Calculations on an isolated pair of neutral Kr and Pd atoms (lowest electronic state found, spin-unrestricted) with scalar-relativistic r²SCAN yield a net number of unpaired electrons at 0.3 Å of 0.00, a net number of unpaired electrons at 0.35 Å of 2, a net number of unpaired electrons at 0.45 Å of 2, a net number of unpaired electrons at 0.5 Å of 2, a net number of unpaired electrons at 0.7 Å of 0.00 and a net number of unpaired electrons at 0.8 Å of 0.00. With scalar-relativistic r²SCAN, we obtain for the isolated neutral Ga–Tc diatomic system (lowest-energy spin-unrestricted solution found) a net number of unpaired electrons at 0.3 Å of 2, a net number of unpaired electrons at 0.35 Å of 0.00, a net number of unpaired electrons at 0.4 Å of 2, a net number of unpaired electrons at 0.45 Å of 2, a net number of unpaired electrons at 0.5 Å of 0.00 and a net number of unpaired electrons at 0.6 Å of 0.00. With scalar-relativistic r²SCAN, we obtain for the isolated neutral Ge–Xe diatomic system (lowest-energy spin-unrestricted solution found) a net number of unpaired electrons at 0.9 Å of 2, a net number of unpaired electrons at 1 Å of 2, a net number of unpaired electrons at 1.1 Å of 2, a net number of unpaired electrons at 1.2 Å of 2, a net number of unpaired electrons at 1.3 Å of 2 and a net number of unpaired electrons at 1.4 Å of 2. With scalar-relativistic PBE0, we obtain for the isolated neutral Ir–Bi diatomic system (lowest-energy spin-unrestricted solution found) (remark: unlike r2SCAN's) a net number of unpaired electrons at 0.5 Å of 2. Calculations on the isolated neutral Xe–Os diatomic system (lowest-energy spin-unrestricted solution found) with scalar-relativistic LDA (remark: unlike r2SCAN's) yield a net number of unpaired electrons at 2.2 Å of 2 and a net number of unpaired electrons at 2.4 Å of 2. With scalar-relativistic LDA, we obtain for the isolated neutral Ni–Zn diatomic system (lowest-energy spin-unrestricted solution found) (remark: unlike r2SCAN's) a net number of unpaired electrons at 1.8 Å of 0.00 and a net number of unpaired electrons at 2 Å of 0.00. Calculations on an isolated pair of neutral Si and Ar atoms (lowest electronic state found, spin-unrestricted) with scalar-relativistic ωB97M-V (remark: unlike r2SCAN's) yield a net number of unpaired electrons at 0.45 Å of 2, a net number of unpaired electrons at 0.5 Å of 2, a net number of unpaired electrons at 0.6 Å of 2, a net number of unpaired electrons at 0.7 Å of 2 and a net number of unpaired electrons at 0.8 Å of 2. Calculations on the isolated neutral N–K diatomic system (lowest-energy spin-unrestricted solution found) with scalar-relativistic CCSD(T) (remark: unlike r2SCAN's) yield a net number of unpaired electrons at 0.15 Å of 0.00, a net number of unpaired electrons at 0.2 Å of 0.00, a net number of unpaired electrons at 0.25 Å of 0.00 and a net number of unpaired electrons at 0.3 Å of 0.00. With scalar-relativistic r²SCAN, we obtain for the isolated neutral Ca–Ag diatomic system (lowest-energy spin-unrestricted solution found) a net number of unpaired electrons at 0.25 Å of 1, a net number of unpaired electrons at 0.3 Å of 1, a net number of unpaired electrons at 0.35 Å of 1, a net number of unpaired electrons at 0.4 Å of 1, a net number of unpaired electrons at 0.45 Å of 1 and a net number of unpaired electrons at 0.5 Å of 3. Calculations on the isolated neutral As–Pd diatomic system (lowest-energy spin-unrestricted solution found) with scalar-relativistic r²SCAN yield a net number of unpaired electrons at 0.8 Å of 1, a net number of unpaired electrons at 0.9 Å of 1, a net number of unpaired electrons at 1 Å of 3, a net number of unpaired electrons at 1.1 Å of 3, a net number of unpaired electrons at 1.2 Å of 3 and a net number of unpaired electrons at 1.3 Å of 3. With scalar-relativistic r²SCAN, we obtain for the isolated neutral Cd–La diatomic system (lowest-energy spin-unrestricted solution found) a net number of unpaired electrons at 0.9 Å of 3, a net number of unpaired electrons at 1.1 Å of 1, a net number of unpaired electrons at 1.2 Å of 1, a net number of unpaired electrons at 1.3 Å of 1, a net number of unpaired electrons at 1.4 Å of 1 and a net number of unpaired electrons at 1.5 Å of 3. Calculations on the isolated neutral Mo–Lu diatomic system (lowest-energy spin-unrestricted solution found) with scalar-relativistic LDA (remark: unlike r2SCAN's) yield a net number of unpaired electrons at 0.35 Å of 3. With scalar-relativistic LDA, we obtain for the isolated neutral Ga–Ir diatomic system (lowest-energy spin-unrestricted solution found) (remark: unlike r2SCAN's) a net number of unpaired electrons at 1.6 Å of 0.00. With scalar-relativistic Hartree-Fock, we obtain for the isolated neutral In–W diatomic system (lowest-energy spin-unrestricted solution found) (remark: unlike r2SCAN's) a net number of unpaired electrons at 0.7 Å of 3, a net number of unpaired electrons at 0.8 Å of 3, a net number of unpaired electrons at 0.9 Å of 3, a net number of unpaired electrons at 1.8 Å of 5, a net number of unpaired electrons at 2.2 Å of 7 and a net number of unpaired electrons at 2.4 Å of 7. With scalar-relativistic ωB97M-V, we obtain for the isolated neutral C–W diatomic system (lowest-energy spin-unrestricted solution found) (remark: unlike r2SCAN's) a net number of unpaired electrons at 0.6 Å of 0.00. With scalar-relativistic LDA, we obtain for the isolated neutral Sr–Xe diatomic system (lowest-energy spin-unrestricted solution found) (remark: unlike r2SCAN's) a net number of unpaired electrons at 0.4 Å of 0.00, a net number of unpaired electrons at 0.5 Å of 2 and a net number of unpaired electrons at 1.3 Å of 2.